- In-Ga-Zn oxide (amorphous, 3:1:2 metal atomic ratio), Zn atom (bonded to 5 O; 3.94 Å from the defect) at an O vacancy (charge 0; the missing O was bonded to 2 In and 1 Ga; nearest metals In at 1.5 Å, In at 1.6 Å, Ga at 2.9 Å, Ga at 3.1 Å and In at 3.4 Å): LAK on r²SCAN geometries (remark: such values missed their lab check; a learned potential made the glass; it may ionize in a larger cell; includes a lasting rearrangement of the glass) quadrupole coupling C_Q of ⁶⁷Zn 27.3 MHz
- H2 adsorbed on Ru(0001) precovered with 5.9 C2H5 per nm², 1.02 nm² cell: optB88-vdW//rev-vdW-DF2 (remark: the same calculation in rev-vdW-DF2 missed its lab check on clean surfaces; a stray imaginary mode, so a lower structure may lie near; an adsorbed state may be short-lived; it may split as it lands; it binds differently on the clean surface) change in adsorption energy from the clean surface (positive if weaker) 0.34 eV
- Pt [Fm-3m], free-standing (100) slab, 2.94 nm thick,, 15 monolayers, 300 K, transport along [011]: RPBE on rescaled PBEsol geometries (remark: not checked against measurements) ballistic conductance per width (Fermi level shifted by -0.2 eV) 66.5 G₀/nm, ballistic conductance per width (Fermi level shifted by -0.1 eV) 66.5 G₀/nm, ballistic conductance per width (Fermi level shifted by +0.1 eV) 54.7 G₀/nm, ballistic conductance per width (Fermi level shifted by +0.2 eV) 47.9 G₀/nm
- one Pd atom on suspended single-layer 1H-MoTe2 containing one Mo vacancy: RPBE on r²SCAN+rVV10 geometries (remark: not checked against measurements; a trap on the path costs more to leave; leaving the opening costs more) barrier to pass through the sheet from where it lands 0.15 eV
- In-Ga-Zn oxide (amorphous, 5:1:3 metal atomic ratio), O atom (neighbours In at 2.10 Å (which has 5 O), In at 2.11 Å (6 O), In at 2.15 Å (6 O)), quenched, defect-free, sample ID 1, 1 eV broadening applied, energy calibrant: measured ZnO peak: r²SCAN with half a core hole (remark: such values missed their lab check; a learned potential made the glass) peak energy of the O K-edge absorption (5th of 5 peaks) 547.3 eV
- gaseous TaF(OH)4: PBE0-D3(BJ) dipole moment 0.08 D, HOMO energy -9.38 eV, calculated HOMO-LUMO gap 8.40 eV, zero-point energy 145.3 kJ/mol, standard entropy at 298 K 389 J/(mol K), harmonic wavenumber of the strongest infrared band 634 cm-1
- removal of one neutral chlorine atom from SnCl(NH2)2⁺ in vacuum to leave Sn(NH2)2⁺: ωB97M-V//ωB97X-D3(BJ) (remark: not checked against measurements) dissociation energy at 0 K 3.29 eV
- O vacancy in amorphous In–Ga–Zn–O with a cation ratio In:Ga:Zn of 1:3:6, EF = E_CBM, μ = ½E(O2): HISS (remark: a learned potential made the glass; not checked against measurements) standard deviation over sites of the formation energy (charge +2) 0.78 eV
- MoP [P-6m2], (0001) surface, WC-type structure, 15.9 Å slab, with a stepped cut in a cell of 3.24 × 5.60 Å, for the outermost P atom: r2SCAN meta-GGA Bader charge -0.56 e, shortest P-Mo distance 2.394 Å
- gas-phase dissociative ionization e⁻ + GaF3(NHMe2) → GaF3⁺ + HNMe2 + 2 e⁻: B2GP-PLYP-D3(BJ)//ωB97X-D3(BJ) (remark: not checked against measurements) thermochemical threshold energy at 0 K 15.94 eV
- hydroxylated (001) surface of anatase TiO2 with 4.7 terminal OH groups per nm², reacted SiMe3(NMe2) (turned into C5H16NSi (with H from the slab, with no bond to the surface)), adsorbed at a surface density of 0.78 × 10¹⁴ per cm²: r²SCAN on r²SCAN+rVV10 geometries (remark: the real surface's full reconstruction is left out; other products may be lower) shift of the vacuum level by the adsorbate (relative to the adsorbate-free surface) -1.62 eV
- the gas-phase dissociative ionization e⁻ + SiHF3 → SiHF2 + F⁺ + 2 e⁻: ωB97M-V//ωB97X-D3(BJ) (remark: not checked against measurements) thermochemical threshold energy at 0 K 24.43 eV
- gaseous Au(C11H20N2)(Me) (C11H20N2 has SMILES CC(C)(C)n1[c-][n+](C(C)(C)C)cc1), from the crystal with space group P21/c, 8 formula units per primitive cell: rev-vdW-DF2 dipole moment 6.69 D, mean Au-C bond length 2.063 Å
- one F atom on free-standing monolayer 1H-MoS2 with O in place of one S of the upper face: r²SCAN+rVV10 (remark: the atom probably desorbs more easily than it passes) zero-point correction to the barrier to pass through the sheet from where it lands (from above) 0.01 eV
- the gas-phase dissociative electron attachment e⁻ + AsCl2(NHMe) → AsCl(NHMe) + Cl⁻: B2GP-PLYP-D3(BJ)//ωB97X-D3(BJ) (remark: not checked against measurements) thermochemical threshold energy at 0 K -0.22 eV
- gaseous Mo(NtBu)2Me2⁻, doublet, anion of: bis(tert-butylimido)dimethylmolybdenum: ωB97X-D3(BJ) Hirshfeld charge on the Mo atom 0.59 e, Hirshfeld charge on each tert-butylimido ligand -0.48 e, Hirshfeld charge on each methyl ligand -0.32 e, Hirshfeld spin population on the Mo atom 0.85, Hirshfeld spin population on each tert-butylimido ligand 0.01, Hirshfeld spin population on each methyl ligand 0.06
- an O vacancy with added F near the interface of amorphous Al2O3 on amorphous InGaZnO4, 5.1 Å into the amorphous Al2O3 from interface 1: HISS (remark: one site in one model; a nearby site is lower; a lower state of another sort isn't counted; a lower structure may be missing; not checked against measurements) binding energy (positive if bound) relative to a free F atom (Fermi level at the VBM of amorphous InGaZnO4) 3.18 eV, binding energy (positive if bound) relative to a free F atom (Fermi level at mid-gap of amorphous InGaZnO4) 4.96 eV, binding energy (positive if bound) relative to a free F atom (Fermi level at the CBM of amorphous InGaZnO4) 6.74 eV
- C_i at the 52.2° Σ75 (3 -4 0)/(2 -11 10) asymmetric GB in RuAl (CsCl type), MLIP stability rank 1/125 (rank 1 most stable), solute coverage 0.75 atoms/nm²: r2SCAN meta-GGA (remark: not checked against measurements) segregation energy from its most stable site in bulk RuAl (negative if bound) -1.49 eV
- cubic BN, B interstitial (B(i)), charge 0, spin 1/2, about C2v symmetry, nucleus: B with 1 N at 1.28 Å and 2 B at 1.55 Å, part of the defect, 1.28 Å from the atom with the most spin: r²SCAN on HSE06 geometries quadrupole coupling eQVzz/h of ¹¹B 6.60 MHz, net spin on the atom (in its Voronoi cell) 0.094 electrons
- aqueous Ta-O scission with H2O2 as the etching species (no O-O cleavage, TaO(OH)2-OTaO(OH)2 cluster for Ta2O5), 3 additional explicit water molecules, 1 M etchant, pathway in which the metal first binds the incoming group: ωB97M-V/C-PCM//B3LYP-D4 (remark: this method missed its lab check; includes the metal's uptake of water; the metal may hold too few waters; forms with a further bridge, which can be much lower, were left out) Gibbs energy of the reactant complex relative to the separated reactants (25 °C) -114.8 kJ/mol, Gibbs energy of the first transition state relative to the separated reactants (Ta-O forms, 25 °C) -95.5 kJ/mol, Gibbs energy of the first intermediate relative to the separated reactants (with the bond whole and a new group other than water on the metal, 25 °C) -90.0 kJ/mol, Gibbs energy of the second intermediate relative to the separated reactants (with the bond whole and a new group other than water on the metal, 25 °C) -127.0 kJ/mol, Gibbs energy of the third transition state relative to the separated reactants (Ta-O forms and H transfer, 25 °C) -97.4 kJ/mol, Gibbs energy of the third intermediate relative to the separated reactants (with the bond whole and a new group other than water on the metal, 25 °C) -152.3 kJ/mol
- Al3Lu intermetallic [Pm-3m], Lu–vacancy pair on the Al sublattice: PBEsol + transition-state theory with r²SCAN vibrations (remark: the same calculation in r2SCAN missed its lab check on diffusion in compounds) log10 of the defect's own diffusion coefficient in cm²/s at 300 °C -11.6
- Σ55 (9-52)[11-2] symmetric tilt grain boundary in bcc Ta: r2SCAN meta-GGA (remark: this method missed its lab check; may depend on the cell's size) grain boundary energy 1.362 J/m², excess volume per area 0.24 Å
- Al2SiO5 film on the GaN(0001) substrate, model's 60 N atoms bonded to four Ga in the GaN in a stack: PBEsol on HSE06 geometries (remark: atoms' shifts narrowly missed their lab check; one small model of the interface) mean initial-state N 1s binding-energy shift (relative to the mean line inside the GaN) -0.01 eV, lowest initial-state N 1s binding-energy shift (relative to the mean line inside the GaN) -0.22 eV, highest initial-state N 1s binding-energy shift (relative to the mean line inside the GaN) 0.29 eV
- isolated Hf adatom on C49-type HfSi2(021) with Si termination, ideal truncation of the bulk crystal: RPBE + transition-state theory with r²SCAN vibrations (remark: the same calculation in r2SCAN missed its lab check on pure metals' adatoms; a lower path may exist; another, rearranged cut of this plane is lower; this ideal face wouldn't be stable in equilibrium) log10 of the defect's own diffusion coefficient in cm²/s at 300 °C (across [100]) -17.5, log10 of the surface mass-transport diffusivity δD in cm³/s at 100 °C (across [100], stoichiometric crystal) -58.8, log10 of the surface mass-transport diffusivity δD in cm³/s at 300 °C (across [100], stoichiometric crystal) -41.5, log10 of the surface mass-transport diffusivity δD in cm³/s at 400 °C (across [100], stoichiometric crystal) -36.7
- single gas-phase pair of neutral Si and Sr atoms, lowest-energy electronic solution found, vs. two non-interacting atoms: scalar-relativistic PBE0 (remark: not checked against measurements) interaction energy (1.1 Å apart) 77.38 eV, interaction energy (1.2 Å apart) 51.71 eV, interaction energy (1.3 Å apart) 34.47 eV, interaction energy (1.4 Å apart) 23.03 eV, interaction energy (1.5 Å apart) 15.47 eV, interaction energy (1.6 Å apart) 10.44 eV
- benzene adsorbed on bare α-Al2O3(0001), associative (non-dissociative) adsorption at 0.73 nm⁻²: r²SCAN+rVV10 adsorption energy (negative if bound) -1.01 eV
- Q³ α-cristobalite SiO2(101) surface (4.9 SiOH nm⁻²), band of the twist of CH2 bonded to C and Si (mixed with the rock of CH3 bonded to C; the lower in wavenumber of 2 such; one mode per cell) at the reacting site after the step O-H* + Si(nPr)(OMe)3 → O-Si(nPr)(OMe)2* + MeOH, slab model with a cell area of 1.6 nm²: DFT (PBEsol) (remark: not checked against measurements; the product may have lower forms; rough, from few k-points) infrared intensity (per cell, summed over both in-plane directions) 18 km/mol
- gaseous IrCp(CO)(SMe2), name: carbonyl(cyclopentadienyl)(dimethyl sulfide)iridium: binary-encounter-Bethe (BEB) theory on Hartree-Fock orbitals with an ωB97M-V threshold (remark: not checked against measurements; Hartree-Fock's electronic state may differ from DFT's) electron-impact ionization rate coefficient (Maxwellian electrons, kT = 2 eV) 1.8e-15 m³/s, electron-impact ionization rate coefficient (Maxwellian electrons, kT = 3 eV) 9.4e-15 m³/s, electron-impact ionization rate coefficient (Maxwellian electrons, kT = 5 eV) 4.7e-14 m³/s, electron-impact ionization rate coefficient (Maxwellian electrons, kT = 10 eV) 2.1e-13 m³/s
- a-InGaZnO4 (low density, 5.53 g/cc), O atom (bonded to 1 In, 2 Ga and 1 Zn; 3.12 Å from the defect) at interstitial H (charge -1; as H on metal; nearest metals In at 1.9 Å, In at 2.0 Å, Zn at 2.2 Å, Ga at 3.2 Å and Zn at 3.3 Å): LAK on r²SCAN geometries (remark: such values missed their lab check; a learned potential made the glass; usually not the lowest form at this charge) quadrupole coupling C_Q of ¹⁷O 2.20 MHz
- the reaction CH3CH2C(O)CHCHCHCH* → CH3CH2C(O)CHCHCCH* + H* on Mo(110): r²SCAN+rVV10//rev-vdW-DF2 (remark: not checked against measurements) reaction energy (each species adsorbed separately) -0.69 eV
- In-Zn-O in the amorphous phase (In:Zn at. ratio 1:1), O atom (neighbours Zn at 1.89 Å (which has 4 O), Zn at 1.98 Å (4 O), In at 2.04 Å (6 O), In at 2.15 Å (6 O)), quenched, defect-free, sample ID 4, 1 eV broadening applied, energy calibrant: measured ZnO peak: LAK with a full core hole on r²SCAN geometries (remark: such values missed their lab check; a learned potential made the glass) onset of the O K-edge absorption (where the cross-section reaches 0.25 Mb) 532.29 eV, centroid of the O K-edge absorption (over 528 to 548 eV) 538.61 eV, peak energy of the O K-edge absorption (1st of 2 peaks) 534.4 eV, peak energy of the O K-edge absorption (2nd of 2 peaks) 537.1 eV
- Si3Ge (P-4m2) with As on 6.25% of the Ge sites (7.5×10²⁰ cm⁻³), ordered alloy, periodic array of neutral dopants, at the undoped r2SCAN lattice, no spin-orbit coupling: LAK on r²SCAN geometries (remark: not checked against measurements; the sampled k-points may miss some valleys) Fermi level above the conduction band edge 0.411 eV